* LaScAl2 [P4/mmm]: PET-OMat-S (machine-learned potential) ΔH_f -0.40 eV per atom